{"compound": "Ba2Au", "space_group": "I4/mcm", "system": "(100) surface, 7.8 Å film", "method": "HSE06", "calculated band-gap energy [eV]": 0.00}
{"compound": "NbPdSi", "space_group": "Pnma", "system": "(110) surface, 6.5 Å film", "method": "HISS", "calculated band-gap energy [eV]": 0.00}
{"compound": "PtS2", "space_group": "R-3m", "method": "GW (G₀W₀@r2SCAN)", "calculated band-gap energy [eV]": 1.70, "measured": "PtS2 (P-3m1): band gap = 0.95 eV"}
{"compound": "CaMgY2", "space_group": "P4/mmm", "method": "HSE12s", "calculated band-gap energy [eV]": 0.00}